Within r2SCAN meta-GGA, La2AuP2O (C2/m, No. 12) is found to have an electrons per atom (filled shells, La 5d) of 1.6, a band centre from the Fermi level (filled shells, La 5d) of -3.86 eV, an electrons per atom (filled shells, La 4f) of 0.2, a band centre from the Fermi level (filled shells, La 4f) of -3.00 eV, an electrons per atom (filled shells, Au 5d) of 9.5 and a band centre from the Fermi level (filled shells, Au 5d) of -5.53 eV.
Hg2CrTa2Se6 (C2/m, No. 12) was studied in r²SCAN+rVV10, where its electrons per atom (filled shells, Hg 5d) equals 10, its band centre from the Fermi level (filled shells, Hg 5d) equals -5.85 eV, its electrons per atom (filled shells, Cr 3d) equals 4.9, its band centre from the Fermi level (filled shells, Cr 3d) equals -2.80 eV, its electrons per atom (filled shells, Ta 5d) equals 3.7 and its electrons per atom (filled shells, Se 4p) equals 4.4.
Within r²SCAN+rVV10, BaMnBiF (P4/nmm, No. 129) is found to have an electrons per atom (filled shells, Bi 6p) of 4.5, a band centre from the valence band top (filled shells, Bi 6p) of -1.98 eV, an electrons per atom (filled shells, F 2p) of 5.7 and a band centre from the valence band top (filled shells, F 2p) of -5.97 eV.
SrRuGe (P4/nmm, No. 129) was studied in r²SCAN+rVV10, where its electrons per atom (filled shells, Ru 4d) equals 7.7, its band centre from the Fermi level (filled shells, Ru 4d) equals -2.12 eV, its electrons per atom (filled shells, Ge 4s) equals 1.5, its band centre from the Fermi level (filled shells, Ge 4s) equals -8.97 eV, its electrons per atom (filled shells, Ge 4p) equals 3.2 and its band centre from the Fermi level (filled shells, Ge 4p) equals -3.02 eV.
Within r²SCAN+rVV10, Sn5Se6 (C2/m, No. 12) is found to have an electrons per atom (filled shells, Sn 5s) of 1.8, a band centre from the Fermi level (filled shells, Sn 5s) of -6.18 eV, an electrons per atom (filled shells, Sn 5p) of 1.8, an electrons per atom (filled shells, Se 4p) of 4.5 and a band centre from the Fermi level (filled shells, Se 4p) of -3.16 eV.
Within r²SCAN+rVV10, C16H12Cl2O2S (P-1, No. 2) is found to have an electrons per atom (filled shells, S 3p) of 2.8, a band centre from the valence band top (filled shells, S 3p) of -5.31 eV, an electrons per atom (filled shells, Cl 3p) of 5.1 and a band centre from the valence band top (filled shells, Cl 3p) of -3.37 eV.
Within r²SCAN+U, PbGa2UBr8 (P2/m, No. 10) is found to have an electrons per atom (filled shells, U 6d) of 2.2, an electrons per atom (filled shells, U 5f) of 2.8, a band centre from the valence band top (filled shells, U 5f) of -1.17 eV, an electrons per atom (filled shells, Br 4p) of 5.3 and a band centre from the valence band top (filled shells, Br 4p) of -2.37 eV.
C28H24Co2N6O12 (P-1, No. 2) was studied in r²SCAN+rVV10, where its electrons per atom (filled shells, N 2p) equals 3.6, its band centre from the valence band top (filled shells, N 2p) equals -6.16 eV, its electrons per atom (filled shells, H 1s) equals 0.6, its band centre from the valence band top (filled shells, H 1s) equals -6.97 eV, its electrons per atom (filled shells, Co 3d) equals 7.3 and its band centre from the valence band top (filled shells, Co 3d) equals -1.70 eV.
Within r²SCAN+rVV10, Tl3BSeS2 (P21/m, No. 11) is found to have an electrons per atom (filled shells, S 3p) of 4.5 and a band centre from the valence band top (filled shells, S 3p) of -2.70 eV.
Within r2SCAN meta-GGA, Hf2FeCu (Fm-3m, No. 225) is found to have an electrons per atom (filled shells, Hf 5d) of 3.2, a band centre from the Fermi level (filled shells, Hf 5d) of -2.28 eV, an electrons per atom (filled shells, Fe 3d) of 6.9, a band centre from the Fermi level (filled shells, Fe 3d) of -1.63 eV, an electrons per atom (filled shells, Cu 3d) of 9.6 and a band centre from the Fermi level (filled shells, Cu 3d) of -3.61 eV.
CrAm6Si2S14 (P3, No. 143) was studied in r2SCAN meta-GGA, where its electrons per atom (filled shells, Cr 3d) equals 4.7, its band centre from the Fermi level (filled shells, Cr 3d) equals -2.41 eV, its electrons per atom (filled shells, Am 6d) equals 1.9, its electrons per atom (filled shells, Am 5f) equals 6.5, its band centre from the Fermi level (filled shells, Am 5f) equals -0.79 eV and its electrons per atom (filled shells, Si 3p) equals 2.1.
Within r2SCAN meta-GGA, NiAlAm3S7 (P63, No. 173) is found to have an electrons per atom (filled shells, S 3p) of 4.6 and a band centre from the valence band top (filled shells, S 3p) of -2.80 eV.
HfAu3 (Pmmn, No. 59) was studied in r2SCAN meta-GGA, where its electrons per atom (filled shells, Hf 5d) equals 3.1, its band centre from the Fermi level (filled shells, Hf 5d) equals -3.33 eV, its electrons per atom (filled shells, Au 5d) equals 9.6 and its band centre from the Fermi level (filled shells, Au 5d) equals -5.19 eV.
Ba2SiTe4 (Pnma, No. 62) was studied in r²SCAN+rVV10, where its electrons per atom (filled shells, Ba 5p) equals 6.0, its band centre from the valence band top (filled shells, Ba 5p) equals -13.51 eV, its electrons per atom (filled shells, Si 3p) equals 2.5, its electrons per atom (filled shells, Te 5s) equals 1.8, its band centre from the valence band top (filled shells, Te 5s) equals -10.51 eV and its electrons per atom (filled shells, Te 5p) equals 4.9.
TiIrCuSn (F-43m, No. 216) was studied in r2SCAN meta-GGA, where its electrons per atom (filled shells, Ti 3d) equals 2.9, its band centre from the valence band top (filled shells, Ti 3d) equals -2.18 eV, its electrons per atom (filled shells, Ir 5d) equals 8.2, its band centre from the valence band top (filled shells, Ir 5d) equals -3.19 eV, its electrons per atom (filled shells, Cu 3d) equals 9.8 and its band centre from the valence band top (filled shells, Cu 3d) equals -3.30 eV.
Within r²SCAN+rVV10, KAlSnS4 (I-4, No. 82) is found to have an electrons per atom (filled shells, S 3p) of 4.8 and a band centre from the valence band top (filled shells, S 3p) of -1.35 eV.
CaAg2Ga6 (Immm, No. 71) was studied in r2SCAN meta-GGA, where its electrons per atom (filled shells, Ag 4d) equals 9.7, its band centre from the Fermi level (filled shells, Ag 4d) equals -5.35 eV, its electrons per atom (filled shells, Ga 4s) equals 1.1, its band centre from the Fermi level (filled shells, Ga 4s) equals -6.75 eV, its electrons per atom (filled shells, Ga 4p) equals 2.3 and its band centre from the Fermi level (filled shells, Ga 4p) equals -3.38 eV.
Within r2SCAN meta-GGA, BiNF3 (C2/c, No. 15) is found to have an electrons per atom (filled shells, F 2p) of 5.6 and a band centre from the valence band top (filled shells, F 2p) of -2.12 eV.
C19H16ClNO (P-1, No. 2) was studied in r²SCAN+rVV10, where its electrons per atom (filled shells, C 2p) equals 2.8, its band centre from the valence band top (filled shells, C 2p) equals -5.18 eV, its electrons per atom (filled shells, H 1s) equals 0.7, its band centre from the valence band top (filled shells, H 1s) equals -5.98 eV, its electrons per atom (filled shells, O 2p) equals 4.3 and its band centre from the valence band top (filled shells, O 2p) equals -5.20 eV.
MnAs2O6 (P-31m, No. 162) was studied in r²SCAN+U, where its electrons per atom (filled shells, O 2p) equals 4.9 and its band centre from the valence band top (filled shells, O 2p) equals -3.73 eV.
C10H18AuClCuN4O4 (C2221, No. 20) was studied in r²SCAN+rVV10, where its electrons per atom (filled shells, Cl 3p) equals 1.4 and its band centre from the valence band top (filled shells, Cl 3p) equals -8.66 eV.
Within r2SCAN meta-GGA, Cu6CoSnS8 (F-43m) is found to have an electrons per atom (filled shells, Cu 3d) of 9.6, a band centre from the Fermi level (filled shells, Cu 3d) of -2.36 eV, an electrons per atom (filled shells, Co 3d) of 7.4, a band centre from the Fermi level (filled shells, Co 3d) of -2.64 eV, an electrons per atom (filled shells, Sn 5s) of 1.2 and a band centre from the Fermi level (filled shells, Sn 5s) of -8.97 eV.
Bi6SnO12 (R-3, No. 148) was studied in r2SCAN meta-GGA, where its electrons per atom (filled shells, Bi 6s) equals 1.7, its band centre from the Fermi level (filled shells, Bi 6s) equals -8.31 eV, its electrons per atom (filled shells, Bi 6p) equals 1.3, its band centre from the Fermi level (filled shells, Bi 6p) equals -3.96 eV, its electrons per atom (filled shells, Sn 5s) equals 0.6 and its band centre from the Fermi level (filled shells, Sn 5s) equals -6.58 eV.
Sc3CuSn3 (C2/m) was studied in r2SCAN meta-GGA, where its electrons per atom (filled shells, Sn 5p) equals 3.2 and its band centre from the Fermi level (filled shells, Sn 5p) equals -2.84 eV.